InSb (Pmmn), -2% uniaxial deformation along [010] / PET-OMAD-S (machine-learned potential) / E_strain 3.891 meV/atom / uniaxial stress (tension positive) -2.194 GPa
ordered Sn0.0625Ge0.0625Si0.875 (P-42m), (001)-plane biaxial strain: +1.6%, cell clamped out of plane / PET-OMat-S (machine-learned potential) / E_strain 6.171 meV/atom / mean biaxial stress (tension positive) 2.802 GPa
ScZnInO4 (R3m), +3% [0001]/[1-100] shear strain / PET-OMAD-S (machine-learned potential) / E_strain 1.807 meV/atom / tangential stress 1.527 GPa
L10 NiCu, (100) in-plane biaxial strain of +3% / PET-OMAD-S (machine-learned potential) / E_strain 19.09 meV/atom / mean biaxial stress (tension positive) 9.187 GPa